First-principles data

| Crystal | System | Method | Remark | Result |
|---|---|---|---|---|
| Si(110), with one H on each top Si atom | band of the bend of SiH bonded to three Si (6 modes per cell) at the reacting site before the step Si-H* + SiMe3(NMe2) → Si-SiMe3* + HNMe2, 1.3 nm² cell | PBEsol | not checked against measurements; rough, from few k-points | absolute IR intensity A per cell (E ∥ surface, both directions summed) 1600 km/mol |
| hydroxylated (101) face of α-cristobalite SiO2 with 4.9 OH nm⁻² present as single silanols | band of the antisymmetric Hf-Cl stretch of Cl bonded to Hf (the higher in wavenumber of 2 such; one mode per cell) at the reacting site after the step Hf-O-H* + HfCl4 → Hf-O-HfCl3* + HCl (earlier: HfCl4 binds at O-H and loses Cl as HCl, then H2O replaces the grafted group's Cl with OH, releasing HCl (three times)), 1.6 nm² surface cell | r2SCAN+rVV10 | not checked against measurements; the product may have lower forms; less sure, as it couples to atoms that were held | infrared intensity per cell for polarization perpendicular to the surface 46 km/mol |